Calculated properties

With the study of a defect in HSE06 (on r²SCAN's structures), we obtain for F on O's site in NaV3O8 (P21/m) a HSE06 dopant donor ionization energy EC − ED of 1.15 eV and a deepest defect transition level measured from the nearer of the VBM and CBM (HSE06) of 1.15 eV. Calculations on F at the O position in Ca2NbO4Br (Pbcm) with the study of a defect in HSE06 (on r²SCAN's structures) yield a HSE06 dopant donor ionization energy EC − ED of 1.11 eV, an EA − E_VBM of the defect (HSE06) of 3.87 eV and a deepest defect transition level measured from the nearer of the VBM and CBM (HSE06) of 1.11 eV. With a hydrogen-like model (on r²SCAN's band mass), we obtain for F at the O position in Ra2NdTaO6 (Fm-3m) (remark: a hydrogen-like estimate; 4f levels left out) a HSE06 dopant donor ionization energy EC − ED of 0.00 eV and a deepest defect transition level measured from the nearer of the VBM and CBM (HSE06) of 0.00 eV. Calculations on N at the C position in C6O2F4 (P21/c) with the study of a defect in HSE06 (with r²SCAN+rVV10's lattice and size correction) yield a HSE06 dopant donor ionization energy EC − ED of 2.14 eV.